Simulation summary

* bare Ru(0001) as against amorphous HfO2 with 6.7 × 10¹⁴ OH/cm², initial uptake of tetrakis(tert-butoxo)hafnium after the inhibitor 3-hexyne (100 Pa; a layer with a one-molecule gap in each cell wherever it stays), under 10 Pa of precursor: transition-state theory on rev-vdW-DF2//r2SCAN+rVV10 (no better than guessing on published processes) (remark: this method missed its lab check on sticking probabilities; first steps on ideal surfaces, not a film's selectivity; one patch of a glass that a learned potential made; this approach missed its lab check on selectivity; uptake on Ru(0001) is rough) log10 of the uptake rate on Ru(0001) over that on HfO2 (150 °C) -18.5, log10 of the uptake rate on Ru(0001) over that on HfO2 (250 °C) -16.8, log10 of the uptake rate on Ru(0001) over that on HfO2 (350 °C) -15.3